[r2SCAN on HSE06 geometries] B4 zinc oxide, S_O-Cu_Zn complex, charge +2, spin 1/2, about C1 symmetry, nucleus: Cu with 2 O at 1.82 Å, 1 S at 2.18 Å and 2 Zn at 2.59 to 2.72 Å, part of the defect and with the most spin (remark: transition-metal guests' couplings missed their lab check; much of the isotropic part may be the PAW potential's error; the orbital term is left out, and may be large): copper-63 isotropic hyperfine parameter = -61.6 MHz